Simulation summary

monoclinic hafnia, vacancy–F defect pair (VO–FO), on the O site with 4 Hf neighbours at a mean 2.20 Å and the O site with 3 Hf neighbours at a mean 2.08 Å, net spin 1 μB at charge 0 and 0 μB at charge -1; DD-r2SCAN (remark: such values missed their lab check); Franck–Condon relaxation energy in charge state 0 after a vertical transition from charge state -1 0.75 eV; electron–phonon coupling strength (Huang–Rhys factor) in charge state 0, from the geometry of charge state -1 20; effective vibrational energy ħΩ of the charge 0 state along the 0/-1 configuration coordinate 28 meV; Franck–Condon relaxation energy in charge state -1 after a vertical transition from charge state 0 0.66 eV; electron–phonon coupling strength (Huang–Rhys factor) in charge state -1, from the geometry of charge state 0 17; effective vibrational energy ħΩ of the charge -1 state along the 0/-1 configuration coordinate 28 meV